Within r²SCAN, Ni interstitial in a-Zn2SiO4 (charge state q = +2, arithmetic mean over cells) (remark: not checked against measurements; a learned potential made the glass) is found to have an effective migration barrier over 10 Å, measured from the lowest site of 2.42 eV.